{"compound": "Cu4 Ge2 Y1", "space_group": "P4_2/mnm", "method": "DFT (r2SCAN)", "reflectivity (450 nm) [%]": 48, "reflectivity (550 nm) [%]": 52, "reflectivity (633 nm) [%]": 51, "reflectivity (650 nm) [%]": 52}
{"compound": "Ba2Au4ZnIn3", "space_group": "P-4m2", "method": "DFT (r2SCAN)", "reflectivity (450 nm) [%]": 64, "reflectivity (550 nm) [%]": 64, "reflectivity (633 nm) [%]": 68, "reflectivity (650 nm) [%]": 68}
{"compound": "Au3 Ge1 Sr1", "space_group": "I4mm", "method": "DFT (r2SCAN)", "reflectivity (450 nm) [%]": 56, "reflectivity (550 nm) [%]": 65, "reflectivity (633 nm) [%]": 67, "reflectivity (650 nm) [%]": 66}
{"compound": "Ca1 Ir1 La1 Sr2", "space_group": "P4/mmm", "method": "DFT (r2SCAN)", "reflectivity (450 nm) [%]": 51, "reflectivity (550 nm) [%]": 47, "reflectivity (633 nm) [%]": 57, "reflectivity (650 nm) [%]": 58}
{"compound": "Cu1 S4 Sc1 Ti1", "space_group": "Imma", "method": "DFT (r2SCAN)", "reflectivity (450 nm) [%]": 27, "reflectivity (550 nm) [%]": 36, "reflectivity (633 nm) [%]": 40, "reflectivity (650 nm) [%]": 39}
{"compound": "Ag2 Ca1 Pd1", "space_group": "Cmcm", "method": "DFT (r2SCAN)", "reflectivity (450 nm) [%]": 44, "reflectivity (550 nm) [%]": 54, "reflectivity (633 nm) [%]": 60, "reflectivity (650 nm) [%]": 62}
{"compound": "Mg2 Pt1 Sn2", "space_group": "C2/m", "method": "DFT (r2SCAN)", "reflectivity (450 nm) [%]": 54, "reflectivity (550 nm) [%]": 52, "reflectivity (633 nm) [%]": 52, "reflectivity (650 nm) [%]": 53}
{"compound": "La4 O1 P2 Sb1", "space_group": "Cmcm", "method": "r2SCAN+rVV10", "reflectivity (450 nm) [%]": 33, "reflectivity (550 nm) [%]": 33, "reflectivity (633 nm) [%]": 32, "reflectivity (650 nm) [%]": 31}
{"compound": "LaGa4", "space_group": "I4/mmm", "method": "DFT (r2SCAN)", "reflectivity (450 nm) [%]": 62, "reflectivity (550 nm) [%]": 64, "reflectivity (633 nm) [%]": 64, "reflectivity (650 nm) [%]": 65}
{"compound": "Ni8 P2 Sc1", "space_group": "C2/m", "method": "DFT (r2SCAN)", "reflectivity (450 nm) [%]": 53, "reflectivity (550 nm) [%]": 58, "reflectivity (633 nm) [%]": 60, "reflectivity (650 nm) [%]": 60}
{"compound": "Au1 Ba2 Ga4 Pt3", "space_group": "P-4m2", "method": "DFT (r2SCAN)", "reflectivity (450 nm) [%]": 50, "reflectivity (550 nm) [%]": 62, "reflectivity (633 nm) [%]": 67, "reflectivity (650 nm) [%]": 68}
{"compound": "Na1 Sn5", "space_group": "P-42_1m", "method": "DFT (r2SCAN)", "reflectivity (450 nm) [%]": 57, "reflectivity (550 nm) [%]": 54, "reflectivity (633 nm) [%]": 53, "reflectivity (650 nm) [%]": 53}